Calculated properties

## zircon-type ScVO4, vanadium antisite on the Sc site
DD-RSH-CAM results
remark: further charges may be stable
(2+/+) CTL above the VBM: 1.04 eV
(2+/+) CTL below the CBM: 4.60 eV
(+/0) CTL above the VBM: 1.90 eV
(+/0) CTL below the CBM: 3.74 eV

## cubic CdSe in #216, substitutional In impurity at the Cd site
r2SCAN+rVV10 with HSE06 band edges results
(+/0) CTL above the VBM: 1.51 eV
(+/0) CTL below the CBM: 0.01 eV

## MgZnSn2As4 in I-4, Li on Zn's site
HSE06 hybrid DFT results
(0/−) CTL above the VBM: 0.02 eV
(0/−) CTL below the CBM: 0.95 eV

## RbSn2(PO4)3 in R-3, Sb on Sn's site, site 6c at 0 0 0.34
HSE06 hybrid DFT results
(+/−) CTL above the VBM: 3.87 eV
(+/−) CTL below the CBM: 1.83 eV

## Ti2Ir2BiAs in #6, vacancy on the As sublattice, site 1b at 0.62 0.5 0.39
DD-RSH-CAM results
remark: further charges may be stable
(+/0) CTL above the VBM: 0.32 eV
(+/0) CTL below the CBM: 0.70 eV
(0/−) CTL above the VBM: 0.43 eV
(0/−) CTL below the CBM: 0.59 eV
(−/2−) CTL above the VBM: 0.81 eV
(−/2−) CTL below the CBM: 0.21 eV

## alpha-GeTe in R3m, interstitial Mg
DD-RSH-CAM results
remark: further charges may be stable
(2+/+) CTL above the VBM: 0.56 eV
(2+/+) CTL below the CBM: 0.00 eV
(+/0) CTL above the VBM: 0.56 eV
(+/0) CTL below the CBM: 0.00 eV

## Cs3Al2Sb3 in #11, vacancy on the Al sublattice
r2SCAN+rVV10 with HSE06 band edges results
remark: further charges may be stable
(+/−) CTL above the VBM: 0.52 eV
(+/−) CTL below the CBM: 0.73 eV
(−/3−) CTL above the VBM: 1.19 eV
(−/3−) CTL below the CBM: 0.07 eV

## Zn3P2S8 in #118, substitutional Cl impurity at the S site, site 8i at 0.03 0.24 0.37
r2SCAN with HSE06 band edges results
remark: further charges may be stable
(+/−) CTL above the VBM: 1.73 eV
(+/−) CTL below the CBM: 1.72 eV

## InAsS3 in #36, vacancy on the S sublattice, site 4a at 0 0.08 0.34
HSE06 hybrid DFT results
remark: further charges may be stable
(2+/0) CTL above the VBM: 1.14 eV
(2+/0) CTL below the CBM: 0.35 eV
(0/2−) CTL above the VBM: 1.22 eV
(0/2−) CTL below the CBM: 0.27 eV

## Sr4BiI5 in #12, interstitial H atom
r2SCAN+rVV10 with HSE06 band edges results
remark: further charges may be stable
(+/−) CTL above the VBM: 0.62 eV
(+/−) CTL below the CBM: 1.37 eV

## SrCa3Hf4O12 in Pm, interstitial H
HSE06 hybrid DFT results
(+/−) CTL above the VBM: 4.45 eV
(+/−) CTL below the CBM: 1.61 eV

## SrS2 in #140, interstitial H atom
r2SCAN with HSE06 band edges results
(0/−) CTL above the VBM: 0.63 eV
(0/−) CTL below the CBM: 1.72 eV

## Cu2BeSnSe4 in #82, substitutional Mg impurity at the Cu site, site 2a at 0 0 0
HSE06 hybrid DFT results
(+/0) CTL above the VBM: 1.19 eV
(+/0) CTL below the CBM: 0.01 eV

## As2SeS2 in #14, substitutional N impurity at the Se site
r2SCAN+rVV10 with HSE06 band edges results
(+/0) CTL above the VBM: 0.22 eV
(+/0) CTL below the CBM: 1.58 eV
(0/−) CTL above the VBM: 0.62 eV
(0/−) CTL below the CBM: 1.18 eV

## ZnInGaO4 in #160, substitutional Br impurity at the O site, site 3a at 0 0 0.36
DD-RSH-CAM results
remark: further charges may be stable
(+/0) CTL above the VBM: 4.44 eV
(+/0) CTL below the CBM: 0.03 eV

## beta-Ga2O3, complex of a substitutional S impurity at the O site and a substitutional In impurity at the Ga site
HSE06 hybrid DFT results
(2+/0) CTL above the VBM: 1.58 eV
(2+/0) CTL below the CBM: 2.60 eV

## LaBi3Se6 in #11, Se antisite on the Bi site, site 2e at 0.97 0.25 0.69
HSE06 hybrid DFT results
remark: further charges may be stable
(+/−) CTL above the VBM: 0.77 eV
(+/−) CTL below the CBM: 0.81 eV

## Sr2GaGeN in #11, substitutional B impurity at the Ge site
r2SCAN with HSE06 band edges results
remark: further charges may be stable
(0/−) CTL above the VBM: 0.04 eV
(0/−) CTL below the CBM: 0.46 eV

## 4H-SiC in P63mc, B on C's site next to Mg on Si's site
r2SCAN meta-GGA results
remark: B_C–Mg_Si(+3) can rearrange into a lower defect; B_C–Mg_Si can rearrange into a lower defect
(3+/−) CTL above the VBM: 0.26 eV

## ZrF4 in #14, Zr interstitial
HSE06 hybrid DFT results
(4+/2+) CTL above the VBM: 5.82 eV
(4+/2+) CTL below the CBM: 2.02 eV

## Bi3(TeO6)(BO3) in P63, F on O's site, site 6c at 0.21 0.75 0.34
HSE06 hybrid DFT results
(+/−) CTL above the VBM: 2.59 eV
(+/−) CTL below the CBM: 1.44 eV

## HgCd2S3 in #9, Cd interstitial
HSE06 hybrid DFT results
remark: further charges may be stable
(2+/+) CTL above the VBM: 1.48 eV
(2+/+) CTL below the CBM: 0.05 eV
(+/0) CTL above the VBM: 1.51 eV
(+/0) CTL below the CBM: 0.01 eV

## Ba3ZnNb2O9 in #164, substitutional Ti impurity at the Nb site
HSE06 hybrid DFT results
(+/−) CTL above the VBM: 1.16 eV
(+/−) CTL below the CBM: 3.20 eV

## AgMg2AlSe4 in #121, Mg antisite on the Al site
r2SCAN+rVV10 with HSE06 band edges results
remark: further charges may be stable
(0/−) CTL above the VBM: 0.76 eV
(0/−) CTL below the CBM: 2.14 eV

## B2AsP in #115, vacancy on the P sublattice
HSE06 hybrid DFT results
(0/−) CTL above the VBM: 0.61 eV
(0/−) CTL below the CBM: 1.19 eV
(−/2−) CTL above the VBM: 1.17 eV
(−/2−) CTL below the CBM: 0.64 eV

## BS2 in #14, vacancy on the B sublattice, site 4e at 0.02 0.13 0.25
HSE06 hybrid DFT results
(+/0) CTL above the VBM: 0.51 eV
(+/0) CTL below the CBM: 2.76 eV
(0/−) CTL above the VBM: 1.45 eV
(0/−) CTL below the CBM: 1.82 eV

## CdSnAsP in #24, substitutional C impurity at the As site
DD-RSH-CAM results
(0/−) CTL above the VBM: 0.03 eV
(0/−) CTL below the CBM: 0.75 eV

## alpha-BeO, oxygen divacancy
HSE06 hybrid DFT results
remark: v_O–v_O(-4) may not be converged
(2−/4−) CTL above the VBM: 8.69 eV
(2−/4−) CTL below the CBM: 0.89 eV

## SrSi7N10 in #7, substitutional Li impurity at the Sr site
HSE06 hybrid DFT results
remark: further charges may be stable
(0/−) CTL above the VBM: 0.63 eV
(0/−) CTL below the CBM: 4.69 eV

## ordered Mg0.5Hg0.5Se in #115, Hg interstitial
HSE06 hybrid DFT results
remark: further charges may be stable
(2+/+) CTL above the VBM: 1.47 eV
(2+/+) CTL below the CBM: 0.04 eV
(+/0) CTL above the VBM: 1.50 eV
(+/0) CTL below the CBM: 0.01 eV

## CaGe2O5 in Pbam, Li on Ca's site
r2SCAN with HSE06 band edges results
remark: further charges may be stable
(0/−) CTL above the VBM: 1.65 eV
(0/−) CTL below the CBM: 3.23 eV

## BaSi2O5 in C2/c, Ba vacancy, site 8f at 0.16 0.45 0.44
HSE06 hybrid DFT results
remark: further charges may be stable
(−/2−) CTL above the VBM: 1.38 eV
(−/2−) CTL below the CBM: 5.19 eV